* tetragonal GaHMn3 in No. 99, element: H: r2SCAN meta-GGA average hydrogen binding energy Eb 0.33 eV per atom, H-induced volumetric strain with respect to the empty framework -1.5 %, energy above competing phases after complete H removal 28 meV/atom, unsigned volumetric swelling due to its hydrogen content 1.5 %, average H binding energy 0.33 eV
* tetragonal HMg2Ni2 in No. 123, element: H: r2SCAN meta-GGA average hydrogen binding energy Eb 0.40 eV per atom, H-induced volumetric strain with respect to the empty framework 5.2 %, energy above competing phases after complete H removal 54 meV/atom, unsigned volumetric swelling due to its hydrogen content 5.2 %, average H binding energy 0.40 eV